{"compound": "reaction 1/2 [Cu(iPr-amd)]2(g) + 1/4 O2(g) → Cu(s) + CH3CH(CH3)NC(CH3)NC(CH3)CH3(g) + 1/2 H2O(g)", "system": "iPr-amd: N,N'-diisopropylacetamidinate", "method": "ωB97M(2) with measured sublimation enthalpies", "remark": "the same calculation in ωB97M-V missed its lab check", "ΔH_r at 298 K [eV]": -0.37}
{"compound": "CH3 on Si-terminated tetragonal MoSi2(112) with 8.1 preadsorbed Cl atoms per nm²", "system": "1.24 nm² cell", "method": "r2SCAN+rVV10//rev-vdW-DF2", "remark": "the same calculation in rev-vdW-DF2 missed its lab check on clean surfaces; the surface itself rearranges; the layer rearranges into a higher form than its reference, and a lower one may exist; the layer has a lower arrangement that the search missed; may include a further rebuilding of the surface", "E_ads (negative if bound) [eV]": -1.58, "weakening of adsorption relative to the clean surface (positive if weaker) [eV]": 1.22}
{"compound": "the gas-phase ligand exchange SiBr4 + SiH2I2 → SiBr3I + SiH2BrI", "method": "CCSD(T)//ωB97X-D3(BJ)", "remark": "not checked against measurements", "molar reaction enthalpy Δ_rH at T = 298 K [kJ mol⁻¹]": 1.2}
{"compound": "monoclinic HfO2(001) surface after amination, with 3.8 bridging NH2 per nm² and 3.8 bridging OH per nm²", "system": "band of the antisymmetric N-H stretch of weakly hydrogen-bonded NH2 bonded to two Hf (one mode per cell) at the reacting site after the step N-H* + MoO2Cl2 → N-MoO2Cl* + HCl, 1.1 nm² cell", "method": "GGA-PBEsol", "remark": "such values missed their lab check in r2SCAN+rVV10; the product may have lower forms", "harmonic frequency [1/cm]": 3438}
{"compound": "amorphous Ga-Zn-O with Ga:Zn = 1:5", "system": "O atom (neighbours Ga at 1.87 Å (which has 4 O), Zn at 1.89 Å (3 O), Zn at 1.99 Å (4 O), Zn at 2.37 Å (4 O); 2.66 Å from the defect) at an O vacancy (charge +2; the missing O was bonded to 1 Ga and 2 Zn; nearest metals Zn at 2.2 Å, Zn at 2.3 Å, Ga at 2.7 Å, Ga at 3.1 Å and Zn at 3.3 Å)", "method": "r²SCAN", "remark": "not checked against measurements; a learned potential made the glass; includes a lasting rearrangement of the glass; without the cell's charged background, about 0.2 eV higher per unit of positive charge; with the core hole its sign may differ", "initial-state O 1s core-level shift (CLS) from the mean O binding energy in the defect-free film [eV]": 0.56, "initial-state oxygen 1s core-electron binding energy minus that of the same atom without the defect [eV]": 0.56}
{"compound": "In-Ga-Zn oxide (amorphous, 1:2:1 metal atomic ratio)", "system": "Zn atom (neighbours O at 1.95, 1.96, 2.01 and 2.06 Å; nearest metal Zn at 3.00 Å), defect-free, quenched sample 8", "method": "r²SCAN", "remark": "not checked against measurements; a learned potential made the glass", "initial-state Zn 1s core-level shift (CLS) from the mean Zn binding energy in the defect-free film [eV]": 0.11}
{"compound": "reaction Si3H8* → SiH3SiHSiH3* + H* on Ru/Si-terminated CsCl-type RuSi(110) precovered with 12.3 O per nm²", "system": "0.97 nm² cell", "method": "RPBE//rev-vdW-DF2", "remark": "the layer has a lower arrangement that the search missed; the barrier may be too high, as the path starts above the reactants' lowest state; the surface itself rearranges; counts from the reactant's rearranged layer; the top may be too high, as its layer is in a higher form than the reactant's; the search may have missed a lower arrangement of the layer; may include a further rebuilding of the surface; a lower path, on which other bonds change too, may exist; the clean surface was searched harder than the layer; it binds differently on the clean surface", "ΔE_a,app (covered − clean), with gas-phase reference states [eV]": 3.04}
{"compound": "W_Zn + H near the interface of amorphous HfO2 on amorphous InGaZn4O7", "system": "2.7 Å into the amorphous InGaZn4O7 from interface 1", "method": "HSE", "remark": "one site in one model; includes a wider rearrangement of the stack; an unsure charge correction; its depth differs with its charge; not checked against measurements", "H binding energy at fixed charge state q = +4 (free-atom reference, positive = bound) [eV]": 2.35, "binding energy of H relative to a free H atom (positive if bound), Fermi level at the VBM of amorphous InGaZn4O7 [eV]": 4.79, "binding energy of H relative to a free H atom (positive if bound), Fermi level at midgap of amorphous InGaZn4O7 [eV]": 3.55, "binding energy E_b referenced to an isolated H atom, positive for a bound state, for the Fermi level at the conduction band minimum of amorphous InGaZn4O7 [eV]": 2.35}
{"compound": "IrO2 (iridium dioxide)", "space_group": "P42/mnm, #136", "system": "Cl bound to the O vacancy, Cl next to 3 Ir and 5 O", "method": "RPBE on rescaled r2SCAN geometries", "remark": "not checked against measurements", "interstitial Cl–vacancy binding energy without zero-point correction (positive = attractive) [eV]": 6.10, "vacancy trap binding energy for the chlorine interstitial (attraction positive, r2SCAN ZPVE included) [eV]": 6.09}
{"compound": "In-Ga-Zn oxide (amorphous, 3:2:1 metal atomic ratio)", "system": "O atom (bonded to 2 In and 1 Zn; 3.15 Å from the defect) at an O vacancy holding two H (charge 0; as two H on metals; the missing O was bonded to 1 In and 2 Ga; nearest metals Ga at 2.1 Å, In at 2.1 Å, Ga at 2.4 Å, Ga at 3.2 Å and In at 3.7 Å)", "method": "r²SCAN", "remark": "such values missed their lab check; a learned potential made the glass", "¹⁷O QCC (C_Q) [MHz]": 5.03, "η_Q": 0.54}
{"compound": "amorphous Al2O3 surface with OH at an areal density of 7.2 nm⁻²", "system": "N atom (in C12H33N4Zr; bonded to 2 C and Zr; one of 3 alike) of reacted Zr(NEtMe)4 (turned into C12H33N4Zr (with H from the slab, on O)), coverage 0.45 per nm²", "method": "HSE06 ΔSCF on r2SCAN+rVV10 geometries", "remark": "its lab check passed, but had no case like this; one small patch, and a learned potential made the glass; the surface is metastable, as it has a lower form; other products may be lower", "binding energy E_b of the nitrogen 1s level with respect to the vacuum level of the surface without adsorbates (calibrated to one measured line) [eV]": 402.90}
{"compound": "SiO2(101) (α-cristobalite, 4.9 single silanols/nm²)", "system": "band of the bend of OH bonded to Si (mixed with the Si-O stretch of OH bonded to Si; motion of the slab's own bonds; the 2nd highest in wavenumber of 3 such; one mode per cell) at the reacting site before the step Hf-O-H* + ZrCl4 → Hf-O-ZrCl3* + HCl (earlier: HfCl4 binds at O-H and loses Cl as HCl, then H2O replaces the grafted group's Cl with OH, releasing HCl (three times)), 1.6 nm² cell", "method": "rev-vdW-DF2", "remark": "such values missed their lab check in r2SCAN+rVV10", "harmonic frequency [1/cm]": 977}
{"compound": "C-type yttrium(III) oxide", "system": "Si at the Y position (Si_Y), on the Y site with 6 O neighbours at a mean 2.28 Å, net spin 1 μB at charge +2 and 0 μB at charge +1", "method": "HSE", "ΔQ (+2/+1) [amu^½ Å]": 2.75, "maximum ionic displacement between the +2 and +1 charge states [Å]": 0.16}
{"compound": "Al(CH3)2 adsorbed on Al-terminated θ-CuAl2(001) precovered with 2.2 hfac per nm²", "system": "1.83 nm² cell, hfac: hexafluoroacetylacetonate", "method": "r2SCAN+rVV10//rev-vdW-DF2", "remark": "the same calculation in rev-vdW-DF2 missed its lab check on clean surfaces; the layer rearranges into a lower form than its reference; the layer has a lower arrangement that the search missed; the search may have missed a lower arrangement of the layer", "formation energy w.r.t. Al(s) + CH4(g) + H2(g) [eV]": 0.61}
{"compound": "Rh (metallic rhodium)", "space_group": "Fm-3m, #225", "system": "cleavage along a (111) plane decorated with C interstitials, 4.0 C per nm² or 1 per 4 primitive cells of the plane, neutral cell, cut between atomic planes 2.19 Å apart, with C in the crystal before cleaving", "method": "r²SCAN", "remark": "r2SCAN probably overstates the clean faces' magnetism", "net Bader charge of carbon [e]": -0.56, "minimum C-Rh distance [Å]": 2, "elongation along the sheet normal [Å]": 0.23}
{"compound": "IrSi", "space_group": "Pnma", "system": "free-standing 1.66 nm thick (101) film, 24 atomic layers, both faces Ir-terminated and cut 0.21 Å above the next Si layer, 300 K, current along [010]", "method": "RPBE on rescaled r2SCAN geometries", "remark": "not checked against measurements; functionals differ widely on its moments", "width-normalised Sharvin conductance G_Sh/W [G₀/nm]": 13.7, "ballistic conductance per unit cross-sectional area [×10¹⁵ S/m²]": 0.633, "ratio of ballistic conductance per cross-sectional area to that of the bulk": 0.936, "ratio of electrical conductivity to that of the bulk for a common constant relaxation time": 0.768}